PBEsol run on δ-Al3Pd2 finished: ΔHf = -0.79 eV/atom
r²SCAN run on L12 PbPt3 (#221) finished: calculated density = 19.12 g cm⁻³, mean NN distance = 2.898 Å, unit-cell edge length a = 4.098 Å, average distance d_avg from Pb to the 12 nearest atoms = 2.898 Å; vs expt.: a = 4.05 Å (AuCu3 I type (L1_2))